Calculations on a (11-20) slab of KS2Sc in R-3m (3.8 Å film) with DFT (r2SCAN) yield a calculated minimum vertical band gap of 3.204 eV.
Calculations on the (110) surface of Heusler HfNi2Al in Fm-3m (10.6 Å film) with WC (remark: doubtful: it includes the strain energy of another functional's geometry) yield a surface energy of 1.93 J/m².